DFT results

Task: estimate the DFT (LDA) result for the (110) facet of ordered Mg₀.₅Cd₀.₅Te (I-42d) (film thickness 9.1 Å).
Answer: valence band maximum below the vacuum level 5.79 eV

Q: What does MS2 give for the (100) facet of GaAl₄P₃As₂ (Imm2) (film thickness 7.9 Å)?
A: The valence band maximum below the vacuum level is 5.82 eV.

Q: What does r2SCAN+rVV10 give for a nanosheet of 3R-MoTe₂ (1-layer slab)?
A: The valence band maximum below the vacuum level is 5.08 eV.
As measured, MoTe2 (P63/mmc) has an ionisation energy of 4.9 eV ((0001) face, photoemission).

Task: estimate the DFT-PBE result for the (110) surface of ZrPtGe (F-43m) (8.7 Å film).
Answer: valence band maximum below the vacuum level 3.89 eV

Task: estimate the DFT-PBE result for the (001) facet of ordered Hf₀.₅Zr₀.₅O₂ (P2₁/c) (film thickness 10.8 Å).
Answer: valence band maximum below the vacuum level 6.50 eV

Task: estimate the HSE06@PBE result for a nanosheet of ordered GaSe₀.₅S₀.₅ (P3m1) (2 monolayers) (remark: doubtful).
Answer: valence band maximum below the vacuum level 6.35 eV

Q: What does DFT-PBE give for the (010) facet of Pb₆SeS₅ (C2/m) (film thickness 12.8 Å)?
A: The valence band maximum below the vacuum level is 4.59 eV.

Q: What does SCAN give for the (110) facet of rocksalt NaBr (film thickness 6.4 Å)?
A: The valence band maximum below the vacuum level is 6.09 eV.